Calculated properties

| Formula | Space group | System | Method | Remark | Electron affinity [eV] | experiment |
|---|---|---|---|---|---|---|
| BeZnTe2 (010) | Pmc2_1 | 21.4 Å film | WC | - | 3.38 | - |
| platinum disulfide (PtS2) | - | atomically thin sheet | PBEsol+U+SOC | - | 4.55 | - |
| CsRbCaCl4 | - | (100) film, about 8 Å thick, with Cd for the outermost Ca | DFT-r2SCAN | - | 2.41 | - |
| Pb4SnS5 (110) | C2/m | 7.8 Å film | WC | - | 3.51 | - |
| RbHg2InTe4 (010) | I222 | 4.4 Å film | mTASK | - | 2.44 | - |
| Ga2SeS | - | neutral Se-on-Ga antisite (next to 1 Ga, 1 S and 2 Se) in a sheet, 32-atom cell | r2SCAN+D3(BJ)-ATM | doubtful | 5.08 | - |
| Ag2CdSiS3Te (010) | Cm | 7.9 Å film | DFT-HSE06 | - | 3.89 | - |
| indium phosphide (InP) | P4_2/mnm | (001) facet, 10.4 Å film | DFT-PBEsol | - | 4.39 | InP (F-43m): electron affinity 4.4 eV (300 K) |